With HSE06 (relaxed in HSE06), we obtain for a single Cl-for-O substitution in an amorphous oxide with cation composition In:Ga:Zn = 5:1:6 (remark: a learned potential made the glass; not checked against measurements; a lower hop is often missed; one hop doesn't show how mobile it is; the sites that gave a value needn't be typical) a standard deviation across sites of the lowest single-hop activation energy of Cl, charge +1 of 0.81 eV.

With r²SCAN, we obtain for interstitial fluorine in amorphous indium gallium zinc oxide (In:Ga:Zn = 1:4:1) (remark: a learned potential made the glass; not checked against measurements; a lower hop is often missed; one hop doesn't show how mobile it is) a standard deviation across sites of the lowest single-hop activation energy of F, charge -1 of 0.43 eV.

Calculations on interstitial O in amorphous InGaZnO4 of low density (5.24 g/cm³) with HISS (remark: a learned potential made the glass; not checked against measurements; it may sooner change its charge at most sites; a lower hop is often missed) yield a standard deviation over sites of the lowest single-hop barrier (charge 0, the O-O bond passes to another pair of O) of 0.30 eV.